Computed values

## clean GaN(11-20), neutral Sb atom on N's site, 1.14 nm² cell
r2SCAN+rVV10 results
remark: this method missed its lab check
segregation energy to the first atomic layer from the fifth (negative values favor segregation): -6.03 eV
segregation energy from layer 5 to layer 4, negative if favorable: -0.14 eV